Computed values

r²SCAN+rVV10 run on OH-terminated α-cristobalite SiO₂(101) with 4.9 single Si-OH groups per nm², band of the bend of OH bonded to Si (mixed with the Si-O stretch of OH bonded to Si; motion of the slab's own bonds; 5 modes per cell) at the reacting site after the step O-MoOCl3* + NH3 → O-MoOCl2(NH2)* + HCl (earlier: MoOCl4 binds at O-H and loses Cl as HCl), 1.6 nm² per periodic cell (remark: such values missed their lab check in r2SCAN+rVV10; the product may have lower forms) finished: intensity-weighted mean harmonic frequency = 980 cm-1
r²SCAN+rVV10 run on β-Si3N4(0001) with 6.0 NH2 and 6.0 NH per nm², band of the symmetric Si-N stretch of NH bonded to two Si (mixed with the rock of CH3 bonded to Si; symmetric Si-C stretch of CH3 bonded to Si; one mode per cell) at the reacting site after the step N-H* + SiMe3Cl → N-SiMe2Cl* + CH4, 1.5 nm² cell (remark: such values missed their lab check in r2SCAN+rVV10; the product may have lower forms; less sure, as it couples to atoms that were held) finished: band position (harmonic approximation) = 721 cm-1
DFT (PBEsol) run on a-InGaZnO₄ terminated by OH at an areal density of 6.9 nm⁻², band of the Si-O stretch of O bonded to Ga and Si (one mode per cell) at the reacting site before the step O-SiH2(NEt2)* + H2O → O-SiH2(OH)* + HNEt2 (earlier: SiH2(NEt2)2 binds at O-H and loses NEt2 as HNEt2), 1.2 nm² per periodic cell (remark: such values missed their lab check in r2SCAN+rVV10; one small patch, and a learned potential made the glass) finished: band position (harmonic approximation) = 947 cm-1
DFT (PBEsol) run on H-terminated In₀.₅Ga₀.₅P(001)-(2×2), band of the bend of PH bonded to Ga, In and P (the higher in wavenumber of 2 such; one mode per cell) at the reacting site before the step Zn(CH3)2(g) + H* → ZnCH3* + CH4(g) (at a surface P atom; with one H on each dimer), 1.3 nm² per periodic cell finished: band position (harmonic approximation) = 717 cm-1
PBEsol at r²SCAN's lattice run on hexagonal La2O3 (P-3m1), Si on La's site next to a vacancy of O, charge +1, at a 4-fold site of O, C1 but nearly Cs symmetry, local vibrational mode: the 3rd highest of 3, mainly a stretch of O-Si (remark: its lab check passed, but had no case like this) finished: harmonic wavenumber ν̃ = 614 cm-1
r²SCAN+rVV10 run on otherwise hydrogen-terminated Si(110) surface, band of the antisymmetric C-H stretch of CH3 bonded to Ga (4 modes per cell) at the reacting site after the step Ga(CH3)3(g) → Ga(CH3)2* + CH3* (at two bonded surface atoms (bare Si and bare Si)), 1.3 nm² per periodic cell (remark: the product may have lower forms) finished: intensity-weighted mean harmonic frequency = 3099 cm-1, Morse-corrected vibrational frequency = 2971 cm-1, harmonic frequency with H replaced by D = 2292 cm-1
r²SCAN+rVV10 run on OH-terminated α-Al₂O₃(0001) with 15.3 bridging OH nm⁻², band of the symmetric C-H stretch of CH3 bonded to C (one mode per cell) at the reacting site after the step O-H* + Si(nPr)Cl3 → O-Si(nPr)Cl2* + HCl, 1.4 nm² per periodic cell (remark: such values missed their lab check in r2SCAN+rVV10; the product may have lower forms) finished: band position (harmonic approximation) = 2985 cm-1, Morse-corrected vibrational frequency = 2855 cm-1, harmonic frequency with H replaced by D = 2145 cm-1
r²SCAN+rVV10 run on hydroxylated (001) surface of monoclinic HfO₂ with 7.6 bridging OH groups per nm², band of the O-H stretch of OH bonded to two Hf (the lower in wavenumber of 2 such; one mode per cell) at the reacting site after the step O-H* + O-MoO2Cl* → (O)2MoO2* + HCl (earlier: MoO2Cl2 binds at O-H and loses Cl as HCl), 1.1 nm² per periodic cell (remark: such values missed their lab check in r2SCAN+rVV10; the product may have lower forms) finished: band position (harmonic approximation) = 3808 cm-1, Morse-corrected vibrational frequency = 3621 cm-1, harmonic frequency with H replaced by D = 2771 cm-1
PBEsol at r²SCAN's lattice run on hafnon (HfSiO₄), substitutional titanium on the hafnium site complexed with substitutional boron on the silicon site, charge -1, C2v symmetry, local vibrational mode: the highest of 4, in a phonon gap (remark: its lab check passed, but had no case like this) finished: harmonic wavenumber ν̃ = 829 cm-1
rev-vdW-DF2 run on bare Ru(0001), band of the Ru-C stretch of CH bonded to two C and Ru (mixed with the skeletal bend at CH bonded to two C and Ru; the lower in wavenumber of 2 such; 2 modes per cell) at the reacting site after the step RuCp2 → Ru(C5H5)* + C5H5*, 1.0 nm² cell (remark: such values missed their lab check in r2SCAN+rVV10; the product may have lower forms) finished: intensity-weighted mean harmonic frequency = 297 cm-1
DFT (r2SCAN) run on 4H-SiC (P6₃mc, #186), interstitial carbon complexed with substitutional aluminum on the silicon site, 4H polytype, charge +3, Cs symmetry, local vibrational mode: the 3rd highest of 7 found about its light atoms (remark: further local modes may be missing; may lie within the host's longitudinal optical band) finished: harmonic wavenumber ν̃ = 978 cm-1
r²SCAN+rVV10 run on bare Ir(111), band of the Si-Cl stretch of Cl bonded to Ir and Si (mixed with the bend of IrH bonded to 9 Ir and Si; symmetric Ir-Si stretch of SiH bonded to Cl and two Ir; the lower in wavenumber of 2 such; one mode per cell) at the reacting site before the step SiH2Cl* → SiH2* + Cl* (earlier: SiH2Cl2 dissociates at its bond to Cl), 1.0 nm² cell (remark: such values missed their lab check in r2SCAN+rVV10; one H had left the Si atom beforehand, which the equation doesn't show) finished: band position (harmonic approximation) = 390 cm-1, harmonic frequency with H replaced by D = 374 cm-1
r²SCAN+rVV10 run on hydroxylated (1̄11) surface of monoclinic ZrO₂ with 4.5 bridging OH groups per nm², band of the O-H stretch of OH bonded to Hf and two Zr (one mode per cell) at the reacting site after the step O-HfCl3* + H2O → O-HfCl2(OH)* + HCl (earlier: HfCl4 binds at O-H and loses Cl as HCl), 1.3 nm² per periodic cell (remark: such values missed their lab check in r2SCAN+rVV10; the product may have lower forms) finished: band position (harmonic approximation) = 3731 cm-1, Morse-corrected vibrational frequency = 3545 cm-1, harmonic frequency with H replaced by D = 2714 cm-1
HSE06 at r²SCAN's lattice run on cubic Y2O3 (Ia-3), Ca on Y's site next to N on O's site, charge +3, C1 symmetry, local vibrational mode: the 3rd highest of 3, mostly of atoms other than the defect's N (remark: its lab check passed, but had no case like this) finished: harmonic wavenumber ν̃ = 717 cm-1
RPBE at r²SCAN's lattice run on wurtzite GaN (P63mc), Mg on Ga's site next to Mn on Ga's site, charge -1, Cs symmetry, local vibrational mode: the highest of 4, mainly a stretch of N-Mg, in a phonon gap (remark: its lab check passed, but had no case like this) finished: harmonic wavenumber ν̃ = 491 cm-1
DFT (r2SCAN) run on wurtzite ZnO (P63mc), S on O's site next to a vacancy of Zn, charge 0, Cs symmetry, local vibrational mode: the 4th highest of 4 found about its light atoms, in a phonon gap (remark: its lab check passed, but had no case like this) finished: harmonic wavenumber ν̃ = 296 cm-1, harmonic frequency with ³⁴S substituted for the defect's ³²S = 292 cm-1